First-principles data

glaserite-type Rb1.5Na0.5RuO4, neutral rubidium interstitial (Rb_i), 28-atom cell
functional: TASK
computed largest gap near E_F: 0.701 eV
computed HOMO-LUMO energy gap ΔE_HL: 0.000 eV

Na6S2O9 (I4/mmm, tetragonal), selenium-on-oxygen substitution (SeO) (6-fold site), 1 in 18
functional: rSCAN
remark: doubtful: the cell isn't fully relaxed
computed largest gap near E_F: 3.286 eV
computed HOMO-LUMO energy gap ΔE_HL: 3.286 eV

Rb2NiCl5 (I4mm), K substituting for Rb, 1 in 8
functional: r²SCAN
computed largest gap near E_F: 0.752 eV
computed HOMO-LUMO energy gap ΔE_HL: 0.752 eV

sulfur(VI) oxide (P2_1/c, monoclinic), niobium-on-sulfur substitution (NbS), 1 in 8
functional: OFR2
computed largest gap near E_F: 3.383 eV
computed HOMO-LUMO energy gap ΔE_HL: 1.109 eV

KAgRuCl6 (P312, trigonal), selenium-on-chlorine substitution (SeCl), 16.7% Se
functional: evGW0@r2SCAN
remark: doubtful
computed largest gap near E_F: 1.327 eV
computed HOMO-LUMO energy gap ΔE_HL: 1.327 eV

Sr2YSbO6 (P21/c), Cl substituting for O (site 3 of 3), 1 in 24
functional: HISS
computed largest gap near E_F: 4.008 eV
computed HOMO-LUMO energy gap ΔE_HL: 1.361 eV
net spin magnetisation per cell: 1 μ_B
highest spin magnetic moment among all atomic sites: 0.179 μ_B

magnesium orthovanadate (Cmce, orthorhombic)
functional: HSE
computed largest gap near E_F: 5.103 eV
computed HOMO-LUMO energy gap ΔE_HL: 5.103 eV
observed: optical gap = 3.85 eV (fundamental absorption boundary, optical absorption)

HfZrSSe3 (P-3m1), neutral Zr-on-Hf antisite, 48-atom cell
functional: DD-PBE0
computed largest gap near E_F: 0.800 eV
computed HOMO-LUMO energy gap ΔE_HL: 0.800 eV

ordered In0.5GaAl0.5S3 (C2/c, monoclinic), neutral vacant sulfur site (VS) (next to 1 Al, 1 Ga and 1 In), 40-atom cell
functional: r²SCAN
computed largest gap near E_F: 1.384 eV
computed HOMO-LUMO energy gap ΔE_HL: 1.384 eV

Ba2LaRuO6 (P-1, triclinic), strontium-on-lanthanum substitution (SrLa), 1 in 4
functional: HSE
remark: not the ground state
computed largest gap near E_F: 0.793 eV
computed HOMO-LUMO energy gap ΔE_HL: 0.331 eV
net spin magnetisation per cell: 11 μ_B
highest spin magnetic moment among all atomic sites: 2.167 μ_B

ordered SnGe1.5Si0.5N4 (R3m, rhombohedral), neutral interstitial hydrogen atom (H_i), 28-atom cell
functional: HSE
computed largest gap near E_F: 2.566 eV
computed HOMO-LUMO energy gap ΔE_HL: 0.000 eV

Sr2Cu2SSeF2 (P4mm), Mg substituting for Cu, 1 in 8
functional: HSE
computed largest gap near E_F: 2.283 eV
computed HOMO-LUMO energy gap ΔE_HL: 0.000 eV

Cs2NbOCl5 (I4mm, tetragonal)
functional: M05
computed largest gap near E_F: 4.374 eV
computed HOMO-LUMO energy gap ΔE_HL: 4.374 eV

MgPb7Se8 (P-1), neutral Se vacancy (site 2 of 4), 32-atom cell
functional: r2SCAN+rVV10
computed largest gap near E_F: 0.544 eV
computed HOMO-LUMO energy gap ΔE_HL: 0.544 eV

orthorhombic gallium sesquiselenide (Imm2, orthorhombic), neutral vacant selenium site (VSe) (3-fold site), 45-atom cell
functional: HSE
computed largest gap near E_F: 0.846 eV
computed HOMO-LUMO energy gap ΔE_HL: 0.846 eV
observed: undoped Ga2Se3 (β, Cc): band gap = 1.96 eV (300 K, indirect, electroabsorption)

Ga2NP (P1, triclinic)
functional: HSE
computed largest gap near E_F: 1.166 eV
computed HOMO-LUMO energy gap ΔE_HL: 1.166 eV

La2ZnO4 (C2/m), S substituting for O (site 4 of 4), 4.17% S
functional: r2SCAN0+SOC
computed largest gap near E_F: 5.319 eV
computed HOMO-LUMO energy gap ΔE_HL: 5.319 eV

ZnCr2GeO6 (R3, rhombohedral), tin-on-germanium substitution (SnGe), 1 in 4
functional: r2SCAN+rVV10
computed largest gap near E_F: 2.364 eV
computed HOMO-LUMO energy gap ΔE_HL: 2.364 eV

ordered Mg0.25Hg0.75Se0.5Te0.5 (Pmm2, orthorhombic), copper-on-mercury substitution (CuHg) (next to 2 Se and 2 Te), 1 in 12
functional: HSE
computed largest gap near E_F: 0.444 eV
computed HOMO-LUMO energy gap ΔE_HL: 0.000 eV

Zn8SSe7 (Cm)
functional: ωB97X
computed largest gap near E_F: 6.796 eV
computed HOMO-LUMO energy gap ΔE_HL: 6.796 eV

Cs2CuAuBr6 (I4/mmm, tetragonal), rubidium-on-cesium substitution (RbCs), 1 in 8
functional: HSE
computed largest gap near E_F: 2.093 eV
computed HOMO-LUMO energy gap ΔE_HL: 1.510 eV

HMnNiO3 (Cmc2_1, orthorhombic), silver-on-manganese substitution (AgMn), 1 in 4
functional: r2SCAN+rVV10
remark: doubtful
computed largest gap near E_F: 0.558 eV

Mg2VO3 (C2/m, monoclinic), neutral antisite magnesium on the vanadium sublattice (Mg_V), 48-atom cell
functional: GGA-PBEsol
computed largest gap near E_F: 0.594 eV
computed HOMO-LUMO energy gap ΔE_HL: 0.594 eV

CdZnSiO4 (Cm, monoclinic), neutral vacant zinc site (VZn) (6-fold site), 28-atom cell
functional: B3PW91
computed largest gap near E_F: 1.886 eV
net spin magnetisation per cell: 2 μ_B
highest spin magnetic moment among all atomic sites: 0.487 μ_B